| compound | symmetry | functional | remark | formation energy referenced to the Amm2 phases of PbSnSe3 and SrSnSe3 [meV per atom] |
|---|---|---|---|---|
| PbSe9Sn3Sr2 | C2, no. 5 | r2SCAN | doubtful: it includes the strain energy of another functional's geometry | 0.310 |